1. HgMnSeTe(11-20) in P3m1, 6.6 Å thick film: HSE (remark: not the ground state) maximum local spin moment 4.484 μ_B